Task: estimate the r2SCAN+U result for CaFeGe2O6 (space group C2/c).
Answer: hydrostatic pressure coefficient of the energy gap -10.0 meV/GPa, calculated bandgap volume deformation potential α_V 1.06 eV, calculated volume deformation potential of the minimum direct band gap 1.04 eV, normalized volume derivative of the magnetic moment, (V/M)(dM/dV) 0.02 and B 106 GPa